Calculated properties

Within strained cells' stresses (PBEsol), HoSI (space group Pmmn, No. 59) is found to have a longitudinal modulus used as AMSET input of 29 GPa.

Sr2BeN2 (space group I4/mmm) (temperature: 300, bands: hse06, carriers: holes, doping: 19) was studied in strained cells' stresses (r²SCAN+rVV10), where its longitudinal modulus used as AMSET input equals 120 GPa.

Al4O2(BO4)(BO3) (space group Cmc21) (temperature: 300, bands: hse06, carriers: holes, doping: 19) was studied in strained cells' stresses (r²SCAN), where its longitudinal modulus used as AMSET input equals 334 GPa.

tellurium dioxide (space group P21/c, No. 14) (temperature: 300, bands: hse06, carriers: holes, doping: 19) was studied in strained cells' stresses (r²SCAN), where its longitudinal modulus used as AMSET input equals 48 GPa.

ZnSr2N2 (space group I4/mmm, No. 139) (temperature: 300, bands: hse06, carriers: holes, doping: 19) was studied in strained cells' stresses (r²SCAN+rVV10), where its longitudinal modulus used as AMSET input equals 127 GPa.

Within strained cells' stresses (r²SCAN), defect chalcopyrite zinc gallium telluride (space group I-4, No. 82) (temperature: 300, bands: hse06, carriers: holes, doping: 19) is found to have a longitudinal modulus used as AMSET input of 64 GPa.

Within strained cells' stresses (r²SCAN), LiAsSeS (space group Cc, No. 9) is found to have a longitudinal modulus used as AMSET input of 44 GPa.

Within strained cells' stresses (r²SCAN), CaAl2Si2-type Mg2BaAs2 (space group P-3m1, No. 164) (temperature: 300, bands: hse06, carriers: electrons, doping: 19) is found to have a longitudinal modulus used as AMSET input of 98 GPa.

Within strained cells' stresses (r²SCAN), AlBaGeH (space group P3m1, No. 156) (temperature: 300, bands: hse06, carriers: holes, doping: 19) is found to have a longitudinal modulus used as AMSET input of 105 GPa.

Within strained cells' stresses (r²SCAN), AlLaH6 (space group R-3, No. 148) (temperature: 300, bands: hse06, carriers: holes, doping: 19) is found to have a longitudinal modulus used as AMSET input of 120 GPa.

ZnICl (space group P42/nmc, No. 137) (temperature: 300, bands: hse06, carriers: holes, doping: 19) was studied in strained cells' stresses (r²SCAN+rVV10), where its longitudinal modulus used as AMSET input equals 27 GPa.

Within strained cells' stresses (PBEsol), dysprosium oxytelluride (space group I4/mmm, No. 139) is found to have a longitudinal modulus used as AMSET input of 150 GPa.

Sn11PbN16 (space group P-4m2, No. 115) (temperature: 300, bands: hse06, carriers: electrons, doping: 19) was studied in strained cells' stresses (r²SCAN), where its longitudinal modulus used as AMSET input equals 317 GPa.

Within DFT-r2SCAN, Rb2Sn2O3 (space group R-3m) is found to have a longitudinal modulus used as AMSET input of 60 GPa, a high-frequency dielectric constant ε_∞ used in the AMSET calculation of 4.4, an ε_s (AMSET input) of 9.0, an effective polar phonon frequency in energy units of 32 meV, a deformation potential constant for holes of 0.6 eV and a peak p-type ZT at 300 K with an assumed lattice thermal conductivity of 0.10.

Within strained cells' stresses (r²SCAN+rVV10), LuSI (space group R-3m, No. 166) (temperature: 300, carriers: holes, doping: 19) is found to have a longitudinal modulus used as AMSET input of 43 GPa.

MgZnO2 (space group Pmc21) (temperature: 300, bands: hse06, carriers: holes, doping: 19) was studied in strained cells' stresses (r²SCAN), where its longitudinal modulus used as AMSET input equals 198 GPa.

Within strained cells' stresses (r²SCAN), sulvanite-type copper vanadium selenide is found to have a longitudinal modulus used as AMSET input of 71 GPa.

Within strained cells' stresses (r²SCAN+rVV10), Cs3Bi2Br9 (space group P-3m1) (temperature: 300, bands: hse06, carriers: holes, doping: 19) is found to have a longitudinal modulus used as AMSET input of 27 GPa.

CuAlSeS (space group I212121) (temperature: 300, bands: hse06, carriers: holes, doping: 19) was studied in strained cells' stresses (r²SCAN), where its longitudinal modulus used as AMSET input equals 126 GPa.

Within strained cells' stresses (r²SCAN), sodium tetratellurite (space group P-1, No. 2) is found to have a longitudinal modulus used as AMSET input of 56 GPa.

cesium hexachloroniobate(V) (space group R-3, No. 148) (temperature: 300, bands: hse06, carriers: holes, doping: 19) was studied in strained cells' stresses (r²SCAN+rVV10), where its longitudinal modulus used as AMSET input equals 27 GPa.